DFT results

Task: estimate the ωB97M-V/SMD//B3LYP-D4 result for the second transition state in the aqueous cleavage of the Si-O bond of Si(OH)2(O⁻)-OSiH3 (a cluster model of SiO2 in an alkali) by OH⁻ (3 further explicit waters, etchant at 1 mol/L, associative path; at this point: Si-O breaks) (remark: continuum solvation is poor at so high a charge).
Answer: bond order (Wiberg) of the Si–O linkage to the departing fragment 0.29, IAO partial charge of the central Si 1.83 e and partial charge on the leaving oxygen from intrinsic atomic orbital analysis -1.09 e

Task: estimate the ωB97M-V/SMD//B3LYP-D4 result for the second intermediate in the aqueous cleavage of the Si-O bond of Si(OH)3-OH by HF with H3PO4 (3 further explicit waters, etchant at 1 mol/L, its parts already together, associative path; at this point: adduct).
Answer: bond order (Wiberg) of the Si–O linkage to the departing fragment 0.41, IAO partial charge of the central Si 1.93 e, partial charge on the leaving oxygen from intrinsic atomic orbital analysis -0.73 e and WBI(Si–F, new bond) 0.52

Q: What does ωB97M-V/SMD//B3LYP-D4 give for the first intermediate in the aqueous cleavage of the Si-O bond of SiF3-OB(OH)3⁻ (a cluster model of borosilicate glass) by H3PO4 (3 further explicit waters, etchant at 1 mol/L, associative path; at this point: adduct)?
A: The bond order (Wiberg) of the Si–O linkage to the departing fragment is 0.72, the IAO partial charge of the central Si is 2.01 e and the partial charge on the leaving oxygen from intrinsic atomic orbital analysis is -0.92 e.

Q: What does ωB97M-V/SMD//B3LYP-D4 give for the second transition state in the aqueous cleavage of the Si-O bond of SiH(OSiH3)2-OSiH3 (a cluster model of hydrogen silsesquioxane) by OH⁻ (3 further explicit waters, etchant at 1 mol/L, associative path; at this point: Si-O breaks)?
A: The bond order (Wiberg) of the Si–O linkage to the departing fragment is 0.17, the IAO partial charge of the central Si is 1.64 e and the partial charge on the leaving oxygen from intrinsic atomic orbital analysis is -1.03 e.